First-principles data

According to DD-PBE0 on HSE06 geometries, a nearest-neighbor Y<sub>Hf</sub>–V<sub>O</sub> pair in ferroelectric orthorhombic hafnia (charge 0, spin 1/2, on the O site with 3 Hf at a mean 2.10 Å, about C1 symmetry, nucleus: Hf with 6 O at 2.03 to 2.20 Å, with the most spin) (remark: hardly checked against measurements for such a metal; the electron may be partly the host's own; the orbital term is left out, and may be large; the isotropic part lacks core polarization) has an isotropic ¹⁷⁷Hf hyperfine coupling a of 142 MHz and an axial ¹⁷⁷Hf hyperfine coupling b (A∥ = a + 2b) of 10.9 MHz.